crystal & symmetry & case & theory & result \\
\hline
cubic Mg-Sc-Rh compound MgScRh4 & F-43m & lattice fixed to that of MgLaRh4 & r2SCAN & ⟨d_NN⟩ 2.801 Å; average of the 16 shortest interatomic distances from the Sc site 3.143 Å \\
trigonal Al3As2GaN2 & P3m1 & lattice fixed to that of GaAl3N2P2 & r2SCAN & ⟨d_NN⟩ 2.062 Å; average of the 4 shortest interatomic distances from the As site 2.316 Å \\